DFT results

Within r²SCAN ΔSCF on r²SCAN+rVV10 geometries, a surface Ru atom (bonded to 9 Ru, and to N of the adsorbate; 1.2 Å below the adsorbate-free surface's top heavy atom) beside reacted NF3 (split into FN (on Ru) and 2 × F (on Ru)) on Ru(0001)-p(2×2)-O (θ = 1/4, hcp sites) (coverage 0.99 per nm²) (remark: its lab check passed, but had no case like this; other products may be lower) is found to have a core-level Ru 3d5/2 binding energy (from the Fermi level, calibrated to one measured line) of 279.67 eV, a core-level Ru 3d5/2 binding-energy shift (relative to the substrate's own line) of -0.33 eV, an initial-state part of the Ru 3d5/2 shift (relative to the substrate's own line) of -0.26 eV and a final-state (screening) part of the Ru 3d5/2 shift (relative to the substrate's own line) of -0.07 eV. A surface Ru atom (bonded to 6 Al and 4 Ru, and to Zn of the adsorbate; level with the adsorbate-free surface's top heavy atom; one of 2 alike) beside reacted ZnEt2 (split into C2H5Zn (on Ru) and C2H5 (on Ru)) on clean RuAl(110) slab (coverage 1.00 per nm²) was studied in RPBE ΔSCF on r²SCAN+rVV10 geometries (remark: its lab check passed, but had no case like this; its calibration, in a metal, may not carry over; other products may be lower), where its core-level Ru 3d5/2 binding energy (from the Fermi level, calibrated to one measured line) equals 278.56 eV.